formula & functional & remark & energy barrier for the surface reaction from the adsorbed initial state [eV] \\
\hline
reaction RuO(EtCp)* → RuO* + (EtCp)* on Ru(10-15) & r2SCAN+rVV10//rev-vdW-DF2 & the same calculation in rev-vdW-DF2 missed its lab check; the barrier may be too low, as DFT didn't follow the whole path & 0.39 \\